Simulation summary

Calculations on amorphous Ta57Bi22Hf21 oxide with r2SCAN+rVV10 (remark: a learned potential made the glass) yield a density ρ of 8.345 g/cm^3, an E of 96.067 GPa, an average cation coordination of 5.856, an average distance between bonded atoms of 2.078 angstrom and a formation energy E_f of -2.898 eV per atom.
With r2SCAN+rVV10, we obtain for glassy 82.6HfO₂·5.4Ta₂O₅·8.7TiO₂·3.3Nb₂O₅ (remark: a learned potential made the glass) a density ρ of 8.516 g/cm^3, an E of 129.919 GPa, an average cation coordination of 6.256, an average distance between bonded atoms of 2.073 angstrom and a formation energy E_f of -3.547 eV per atom.
Calculations on melt-quenched amorphous Ni₅₆W₂₂Si₂₂ with r2SCAN (remark: a learned potential made the glass) yield a density ρ of 10.990 g/cm^3, a mean coordination number (MCN) of 12.18, an average distance between bonded atoms of 2.564 angstrom and a formation energy E_f of -0.158 eV per atom.
With r2SCAN+rVV10, we obtain for glassy 68.3SnO₂·19.8Ga₂O₃·12ZnO (remark: a learned potential made the glass) a density ρ of 6.21 g/cm^3.
With r2SCAN+rVV10, we obtain for glassy 22.1Ga₂O₃·20.7In₂O₃·30SnO₂·27.1ZnO (remark: a learned potential made the glass) a density ρ of 6.17 g/cm^3.
With a learned potential, we obtain for amorphous Si66Al34 oxynitride with 7% N a density ρ of 2.445 g/cm^3, an atom density of 73.114 atoms/nm³ and a mean coordination of the cations of 4.074.
Calculations on melt-quenched amorphous Fe₇₂Hf₁₂B₁₆ with r2SCAN (remark: a learned potential made the glass) yield a density ρ of 8.83 g/cm^3.
With r2SCAN+rVV10, we obtain for glassy (In₂O₃)₀.₇₅₄(ZnO)₀.₂₄₆ (remark: a learned potential made the glass) a density ρ of 6.79 g/cm^3.
With r2SCAN+rVV10, we obtain for amorphous Ge34Te40Se26 (remark: a learned potential made the glass) a density ρ of 4.96 g/cm^3.
Calculations on glassy 55.6TiO₂·23.5Ta₂O₅·21BaO with r2SCAN+rVV10 (remark: a learned potential made the glass) yield a density ρ of 5.85 g/cm^3.
Calculations on amorphous Si71Sr19Ta10 oxynitride with 33% N with a learned potential yield a density ρ of 3.620 g/cm^3, an atom density of 71.518 atoms/nm³ and a mean coordination of the cations of 4.680.
With r2SCAN+rVV10, we obtain for glassy 68.2SnO₂·11.7Al₂O₃·20.1MgO (remark: a learned potential made the glass) a density ρ of 5.599 g/cm^3, an E of 139.985 GPa, an average cation coordination of 5.471, an average distance between bonded atoms of 2.017 angstrom and a formation energy E_f of -2.186 eV per atom.